{"compound": "monoclinic WNa3RbO5", "space_group": "#12", "method": "DFT (r2SCAN)", "average Rb Bader charge [e]": 0.84, "average Na Bader charge [e]": 0.87, "average W Bader charge [e]": 2.98, "average O Bader charge [e]": -1.29}